According to rVV10, Pb3Bi2Se6 [R-3m, #166] has a calculated smallest direct gap of 0.347 eV.
At the DFT (PBEsol) level, ordered BaMgTe0.5Se1.5 [Pm, #6] shows a longitudinal wave speed cL in a polycrystal of 3.834 km/s, a polycrystalline transverse sound velocity of 2.094 km/s and an elastic Debye temperature θD of 228.3 K.
According to DFT (r2SCAN), Y2Co2RhGe [C2/m, #12] has an electronic density of states near the Fermi level (within about 0.4 eV) of 0.855 states/eV per atom, a frequency of the highest optical mode at Γ in the computed cell of 281.4 cm-1 and a mixing energy relative to Y2Rh3Ge and Y2Co3Ge in the R-3m structure of -2.583 meV per atom.
According to SevenNet-l3i5 (machine-learned potential), HfCuCd [P4/nmm, #129] has a formation enthalpy of 0.07 eV per atom.
According to DFT (r2SCAN), Sr6Sb2AsBr3 [C2/m, #12] has a theoretical density of 4.180 g/cc, an average nearest-neighbor distance of 3.177 angstrom, an a of 8.173 angstrom, a unit-cell parameter b of 14.19 angstrom, a cell parameter along the c axis of 7.905 angstrom and a conventional unit cell angle β of 110.0 degrees.
At the DFT (PBEsol) level, Ni3AgAu2In6 [R-3, #148] (under biaxial strain of +3% in the (0001) plane) shows a volume of 20.1 Å3/atom.
At the hybrid DFT (HSE06) level, ordered W0.4Mo0.6 [I4/mmm, #139] shows a calculated bandgap energy of 0.00 eV.
At the DFT (r2SCAN) level, ordered Cs0.5Rb0.5SbS0.5Te1.5 [P1, #1] shows an effective mass of electrons of 1.03 m_0.
At the DFT (r2SCAN) level, SrSc2O4 [Fd-3m] shows a theoretical density of 4.046 g/cc, an average nearest-neighbor distance of 2.170 angstrom, an a of 9.256 angstrom and an average distance from the Sr site to its 4 nearest neighbors of 2.326 angstrom. In the lab, SrSc2O4 (Pnma) shows a density of 4.59 g/cm³.
According to hybrid DFT (HSE06), VTiSi2C4 [P3m1, #156] (remark: without LO-TO splitting) has a highest phonon wavenumber at q = 0 (without LO–TO splitting) of 869 cm-1.
At the SOGGA level, AuAgCu [Imm2, #44] shows a formation enthalpy of 0.00 eV per atom.
At the DFT (r2SCAN) level, SrPdO3 [C2/m, #12] (under biaxial strain of +2% in the (010) plane) shows a largest Pd–ligand distance in the first coordination shell of 2.038 angstrom and an out-of-plane strain ε⊥ for the (010) orientation of -1.279 %.